Calculated properties

magnesium cadmium germanide MgCd₃Ge₂ (Pn-3m)
functional: SCAN
remark: doubtful: it includes the strain energy of another functional's geometry
energy relative to the composition-weighted average of Mg₂Ge and Cd₂Ge in their Fm-3m forms: -6.600 meV atom⁻¹

magnesium cadmium germanide MgCdGe (F-43m)
functional: PBEsol
energy relative to the composition-weighted average of Mg₂Ge and Cd₂Ge in their Fm-3m forms: -27.21 meV atom⁻¹